First-principles data

An N atom (in NH2; bonded to 2 H, and to Si of the surface; donating an H bond to N; one of 2 alike) of reacted N2H4 (split into 2 × NH2 (on Si)) on clean (010) face of orthorhombic NiSi (Pnma, shortest axis b) (coverage 0.89 per nm²) was studied in PBEsol ΔSCF on r2SCAN+rVV10 geometries (remark: not checked against measurements; the thin slab distorts; the surface is metastable, as it has a lower form; other products may be lower), where its N 1s core-level shift relative to N bonded to 2 H and one N in gas-phase N$_2$H$_4$ after adding the work function of the adsorbate-free surface equals -3.51 eV. Within r2SCAN ΔSCF on r2SCAN+rVV10 geometries, an N atom (in C9H16HfN2; bonded to 2 C and Hf) of the adsorbed product of the step O-Hf(C5H5)(NMe2)2* + H → O-Hf(C5H5)(NMe2)(NMeCH2)* + H2 (earlier: HfCp(NMe2)3 binds at O-H and loses NMe2 as HNMe2) on (101) face of alpha-cristobalite SiO$_2$ carrying 4.9 hydroxyls per square nanometre as single silanols (coverage 0.61 per nm²) (remark: not checked against measurements; the product may have lower forms) is found to have a shift in N 1s core-electron binding energy (CEBE) from N coordinated to 2 C and one Hf in an isolated HfCp(NMe2)3 molecule of 0.99 eV, an initial-state contribution to ΔE$_B$(N 1s), referenced to the N site with one Hf and 2 C neighbors in Hf(C5H5)(NMe2)3(g) of 1.66 eV and a final-state term of ΔE$_B$(N 1s) relative to N bonded to 2 C and Hf in gaseous Hf(C5H5)(NMe2)3 of -0.67 eV. An N atom (bonded to 3 C, and to Ir of the surface) of intact adsorbed NMe3 on adsorbate-free Ir(111) (coverage 0.98 per nm²) was studied in RPBE ΔSCF on r2SCAN+rVV10 geometries (remark: not checked against measurements), where its core-level N 1s binding-energy shift (relative to N bonded to 3 C in gaseous NMe3, after adding the adsorbate-free surface's work function) equals 0.68 eV. Within r2SCAN ΔSCF, As on Si's site next to N on C's site in 4H-SiC (space group P63mc) (4H polytype, charge 0, on the Si site with 4 C at 1.88 to 1.89 Å and the C site with 4 Si at 1.88 to 1.90 Å, atom: N with 3 Si at 1.73 to 1.77 Å, part of the defect) (remark: such values missed their lab check) is found to have a N 1s binding energy minus that of nitrogen substituting for carbon in charge state +1 of -2.56 eV, an initial-state term of ΔE$_B$(N 1s) (reference: N on the C site, defect charge +1) of -2.66 eV and a final-state relaxation contribution to the N 1s BE shift (reference: N on the C sublattice at charge +1) of 0.10 eV. Within PBEsol ΔSCF on r2SCAN geometries, an N atom (bonded to 4 Ti at 1.98 to 2.18 Å; 2.2 Å from the defect's centre; in the electrode's outer plane) at a Ti vacancy (in the electrode's outer plane) in a stack of monoclinic ZrO2(010) between TiN(001) electrodes with 5.5 more O per nm² (remark: atoms' shifts narrowly missed their lab check; one small model of the interface; includes a wider rearrangement of the stack; atoms move off their sites) is found to have a N 1s BE shift vs. the same atom without the defect of -0.53 eV, a contribution of initial-state effects to the nitrogen 1s XPS shift compared with the same atom without the defect of -0.57 eV and a contribution of final-state screening to the nitrogen 1s XPS shift compared with the same atom without the defect of 0.04 eV. An N atom (in C6H20N3Sn, which has no bond to the surface; bonded to H, 2 C and Sn; donating an H bond to O; one of 2 alike) of reacted Sn(NMe2)4 (split into C6H20N3Sn (with H2 from the slab, with no bond to the surface) and C2H7N (with H from the slab, with no bond to the surface)) on TiN(111) with a complete O monolayer at the would-be N positions and 1/3 ML of H bound to O (coverage 1.08 per nm²) was studied in r2SCAN ΔSCF on r2SCAN+rVV10 geometries (remark: not checked against measurements; an idealized termination; other products may be lower; the hole is probably overscreened in this small cell), where its work-function-corrected N 1s binding energy shift (adsorbate-free surface Φ added) from N bonded to 2 C and Sn in tetrakis(dimethylamido)tin(IV) vapour equals 0.49 eV and its final-state (screening) part of the N 1s shift (relative to N bonded to 2 C and Sn in gaseous Sn(NMe2)4, after adding the adsorbate-free surface's work function) equals -0.80 eV. Within HSE06 ΔSCF on r2SCAN geometries, P on N's site in wurtzite GaN (space group P63mc) (charge 0, atom: N with 4 Ga at 1.93 to 1.95 Å, 3.3 Å from the defect) (remark: such values missed their lab check) is found to have a N 1s binding energy shift with respect to the pristine bulk of -0.06 eV. Within r2SCAN ΔSCF on r2SCAN+rVV10 geometries, an N atom (in C7H12HfNO; bonded to 2 C and Hf, and to Hf of the surface) of the adsorbed product of the step O-Hf(C5H5)(NMe2)2* + H2O → O-Hf(C5H5)(NMe2)(OH)* + HNMe2 (earlier: HfCp(NMe2)3 binds at O-H and loses NMe2 as HNMe2) on hydroxylated monoclinic HfO2(-111), with 2.3 terminal OH and 2.3 bridging OH per nm² (coverage 0.76 per nm²) (remark: not checked against measurements; the product may have lower forms) is found to have a shift in N 1s core-electron binding energy (CEBE) from N coordinated to 2 C and one Hf in an isolated HfCp(NMe2)3 molecule of 0.14 eV, an initial-state contribution to ΔE$_B$(N 1s), referenced to the N site with one Hf and 2 C neighbors in Hf(C5H5)(NMe2)3(g) of 1.15 eV and a final-state term of ΔE$_B$(N 1s) relative to N bonded to 2 C and Hf in gaseous Hf(C5H5)(NMe2)3 of -1.01 eV. An N atom (in C8H24N4Zr; bonded to 2 C and Zr; one of 3 alike) of reacted Zr(NMe2)4 (split into C6H18ClN3Zr (with Cl from the slab, with no bond to the surface) and C2H6N (on Si)) on (2×1)-reconstructed Si(100) surface with each dimer atom capped by one Cl (coverage 0.85 per nm²) was studied in HSE06 ΔSCF on r2SCAN+rVV10 geometries (remark: not checked against measurements; other products may be lower), where its N 1s core-level shift relative to N bonded to 2 C and Zr in gas-phase Zr(NMe2)4 equals 0.13 eV. An N atom (in C10H31N5Ta; bonded to 2 C and Ta, and to Ga of the surface) of reacted Ta(NMe2)5 (turned into C10H31N5Ta (with H from the slab, on Ga and O)) on a-InGaZnO$_4$ with OH coverage of 6.9 nm⁻² (coverage 0.86 per nm²) was studied in r2SCAN ΔSCF on r2SCAN+rVV10 geometries (remark: not checked against measurements; one small patch, and a learned potential made the glass; the surface is metastable, as it has a lower form; other products may be lower), where its core-level N 1s binding-energy shift (relative to N bonded to 2 C and Ta in gaseous Ta(NMe2)5, the mean over its unlike such atoms) equals 0.56 eV, its initial-state part of the N 1s shift (relative to N bonded to 2 C and Ta in gaseous Ta(NMe2)5, the mean over its unlike such atoms) equals 1.41 eV and its final-state (screening) part of the N 1s shift (relative to N bonded to 2 C and Ta in gaseous Ta(NMe2)5, the mean over its unlike such atoms) equals -0.85 eV. An N atom (bonded to O, and to Ru of the surface) of intact adsorbed NO on (2×2)-O_hcp/Ru(0001) at θ_O = 0.25 (coverage 0.99 per nm²) was studied in PBEsol ΔSCF on r2SCAN+rVV10 geometries (remark: not checked against measurements), where its N 1s binding energy shift relative to N bonded to 3 H in gas-phase NH$_3$, with the work function of the adsorbate-free surface added equals 0.18 eV. An N atom (bonded to 1 H at 1.01 Å and 2 Si at 1.71 to 1.75 Å; 5.1 Å from the defect's centre; 2.9 Å into the amorphous Si3N4 from the interface) at an N vacancy (charge -1; 5.8 Å into the amorphous Si3N4 from the interface) in a stack of Si$_3$N$_4$ with an overlayer of SiO$_2$ was studied in PBEsol ΔSCF on HSE06 geometries (remark: atoms' shifts narrowly missed their lab check; one small model of the interface), where its N 1s BE shift vs. the same atom without the defect equals -0.16 eV, its contribution of initial-state effects to the nitrogen 1s XPS shift compared with the same atom without the defect equals -0.14 eV and its contribution of final-state screening to the nitrogen 1s XPS shift compared with the same atom without the defect equals -0.02 eV. An N atom (bonded to 2 C and Si, and to Ru of the surface; one of 2 alike) of intact adsorbed SiH(NMe2)3 on bare RuAl (110) substrate (coverage 1.00 per nm²) was studied in RPBE ΔSCF on r2SCAN+rVV10 geometries (remark: not checked against measurements; at best metastable, as a reacted form is lower; the hole is probably overscreened in this small cell), where its N 1s CLS (ref.: N bonded to 2 C and Si in SiH(NMe2)3 gas, WF of adsorbate-free surface added) equals 0.62 eV. Within PBEsol ΔSCF on r2SCAN+rVV10 geometries, an N atom (bonded to 2 C and Ta; one of 2 alike) of intact adsorbed Ta(NMe2)5 on adsorbate-free Mo(110) (coverage 0.89 per nm²) (remark: not checked against measurements; partly dissociated, with a bond stretched by over 18%; at best metastable, as a reacted form is lower; the hole is probably overscreened in this small cell; a charge-transfer final state, so the main line may lie higher) is found to have a core-level N 1s binding-energy shift (relative to N bonded to 2 C and Ta in gaseous Ta(NMe2)5, 1.45, 1.45 and 1.98 Å from its heavy neighbours, after adding the adsorbate-free surface's work function) of -0.55 eV. Within PBEsol ΔSCF on r2SCAN+rVV10 geometries, an N atom (bonded to 2 C and Zr, and to Si of the surface; one of 3 alike) of intact adsorbed Zr(NEtMe)4 on pristine CoSi$_2$(111) terminated by a complete Si–Co–Si triple layer (coverage 0.91 per nm²) (remark: not checked against measurements) is found to have a core-level N 1s binding-energy shift (relative to N bonded to 2 C and Zr in gaseous Zr(NEtMe)4, after adding the adsorbate-free surface's work function) of 1.34 eV. An N atom (in C9H24HfN3; bonded to 2 C and Hf, and to Si of the surface; N-C 1.45 to 1.49 Å, N-Hf 2.28 Å, N-surface Si 1.81 Å) of the adsorbed product of the step Hf(NEtMe)4 → Hf(NEtMe)3* + NEtMe* on clean (0001) surface of β-Si$_3$N$_4$ (coverage 0.67 per nm²) was studied in PBEsol ΔSCF on r2SCAN+rVV10 geometries (remark: not checked against measurements; the surface is metastable, as it has a lower form; the product may have lower forms), where its N 1s core-level shift relative to N bonded to 2 C and one Hf in gas-phase Hf(NEtMe)4 equals 2.69 eV.